Bi₂Rh₃As₂ in P2₁/c, #14 / r2SCAN / volume: 20.2 Å³/atom
CaLaFeTaO6 in Pc / r2SCAN+U / enthalpy of formation: -3.16 eV per atom
NpLi₂O₃ in Cmmm, #65 / HSE06 / calculated band gap E_g: 3.09 eV
Al₂Zn₃Pd₄ in C2/m, #12 / r2SCAN / ρλ product along the least favorable axis: 15.7 ×10⁻¹⁶ Ω m²
TlAu₃Rb₂ in Pmma, #51 / r2SCAN / Au 5d PDOS at E_F (states/eV/Au atom): 0.015 / Tl 6s PDOS at E_F (states/eV/Tl atom): 0.055 / Tl 6p PDOS at E_F (states/eV/Tl atom): 0.22
In₃Hf₂Mg₃ in Pmmm, #47 / r2SCAN / hafnium electric field gradient (V_zz): -0.75 ×10²¹ V/m² / EFG asymmetry parameter η at the Hf site: 0.15 / abs(C_Q) for Hf: 61.3 MHz / highest pure quadrupole resonance frequency of hafnium: 13.1 MHz
Ga₁₄InMg in Amm2, #38 / r2SCAN / width of the energy range where the principal components of Re ε differ in sign: 0.00 eV / mean imaginary dielectric constant ε₂ due to interband transitions at wavelengths of 800 to 2500 nm: 108
AmBrCl in Pnma, #62 / r2SCAN+rVV10 / d_NN(Am–Cl): 2.92 angstrom / d_NN(Am–Br): 3.22 angstrom